Simulation summary

When CuFr₅O₂Se in P4/mmm, No. 123 is calculated with r2SCAN+D3(BJ)-ATM, the computed VBM–CBM gap is 0.59 eV.